{"compound": "AgAsCO", "space_group": "P21/m", "method": "rVV10", "lowest zone-centre optic mode frequency (negative when imaginary) [1/cm]": 30.43}
{"compound": "Ti6N", "space_group": "P-31m", "method": "PBEsol", "lowest zone-centre optic mode frequency (negative when imaginary) [1/cm]": 158.3}
{"compound": "RbKSe", "space_group": "F-43m", "method": "LDA", "lowest zone-centre optic mode frequency (negative when imaginary) [1/cm]": 103.0}
{"compound": "ScInSe2", "space_group": "P63/mmc", "system": "+2% biaxial strain in the (0001) plane, other dimensions held", "method": "PET-OMat-S (machine-learned potential)", "lowest zone-centre optic mode frequency (negative when imaginary) [1/cm]": 32.10}